Calculated properties

Crystal & Space group & Method & Volume [Å³ per atom] \\
\hline
Au6InSb & I4/mmm, No. 139 & LDA & 18.3 \\
ZrAuPb & Pnma & PBEsol & 21.1 \\